Simulation summary

the reaction IrCl(CO)3* → IrCl(CO)2* + CO* on Ir(111) precovered with 5.8 CH3 per nm², 1.03 nm² cell
functional: rev-vdW-DF2
remark: this method missed its lab check on clean surfaces' barriers; an adsorbed state may be short-lived; the saddle has no imaginary mode on a rigid slab; the layer rearranges into a higher form than its reference, and a lower one may exist
activation energy from the adsorbed reactant: 0.33 eV